Computed values

* Mg3TeSeS in Cc: r²SCAN+rVV10 mass per unit volume 3.20 g/cc, energy above the convex hull of competing phases 37 meV/atom, cohesive energy (E<sub>coh</sub>) 3.65 eV per atom
* AlN: the RPA on formation and cohesion (on PBEsol's orbitals) RPA atomization energy per atom 5.56 eV per atom, formation energy in the random phase approximation -1.55 eV per atom; vs measured: cohesive energy = 5.76 eV per atom (heats of formation), formation enthalpy = -76.1 kcal/mol (298 K, dissociation pressure)